Simulation summary

Ti–AlP–GaP(110) heterostructure with 3 atomic planes of AlP; our DFT code (PBE); log10 of the gap-state density at midgap: 13.04 per eV and cm²; work of separation: 2.14 J/m^2; interface slope parameter S: 0.12
ThAgAsO in P4/nmm; HSE06+D3; magnetic moment: 0.00 μB/atom
LiYTe₂ in R3̄m; r2SCAN+rVV10; volume: 28.5 Å³ per atom
CaAuAs in P6₃/mmc; r2SCAN+rVV10; volume: 22.0 Å³ per atom
2e15 cm-3 doped 2H-AlGaN₂ of thickness 10 µm; PBEsol; mixing energy relative to the binary end members: 7.9 meV per atom
cubic double perovskite strontium aluminum niobate, gap: HSE06, wavelength: 589, thickness: 500; r2SCAN with independent particles and HSE06's gap, where absorption reaches 1 per μm; photon energy at α = 1 × 10⁴ cm⁻¹: 4.74 eV
LaRhSb in Pnma, (100) surface; r2SCAN+rVV10; workfunction: 2.36 eV
GdNi5 in P6/mmm, (0001) surface; learned potential, on a structure that it relaxed and DFT didn't; H adsorption energy from a machine-learned potential (structure relaxed with the same potential): -0.89 eV; N adsorption energy from a machine-learned potential (structure relaxed with the same potential): -0.44 eV; MLIP adsorption energy difference (H minus N) at MLIP-optimized geometries: -0.45 eV
TlBe₂F₅ in P321; HSE06; computed electronic band gap: 5.93 eV
lithium-doped CuI with a dopant concentration of 10^15.5 cm⁻³, grown at 270 °C with anion share 0.9 and a hydrogen partial pressure of 10^0 bar; VASP (PBEsol with hybrid band edges) (remark: hydrogen from H2 or its compound with the anion, whichever gives it the lower chemical potential); base-10 logarithm of the hole concentration per cm³: 19.11; log10(compensating charge concentration [cm^-3]): 17.17; log₁₀(solubility/cm⁻³): 21.31; supersaturation Δμ: -0.626 eV
NaHf2RuAu2 in P4/mmm; r²SCAN; density: 12.64 g/cm3; cohesive energy (E_coh): 5.01 eV atom⁻¹; Fermi-level density of states: 0.537 per eV per atom
H3C–Si(O)(O)–CH2–Si–OH dimers at +0.5% strain; VASP (PBE, half hole); shift in 2p binding energy of the Si atom on the left: 2.98 eV; Si(2p) core-electron binding energy shift at the right atom: 1.22 eV
NbRh₃ in I4/mmm; PBE; ΔE_f: -0.43 eV atom⁻¹
cation-first GaInPAs/Ga₃InAs₄ interface with Ga₃InAs₄ under +0.75% strain; HSE06 with PBE spin-orbit shift and PBE potential alignment (remark: positive if it keeps its carrier in the second material); conduction band edge discontinuity at the interface: 0.189 eV
PrPdCu₄ in F4̄3m; r²SCAN; volume: 15.1 Å³ per atom
HfVAs (001) surface in I4/mmm; RPBE; DFT-RPBE adsorption energy E_ads of H: -0.13 eV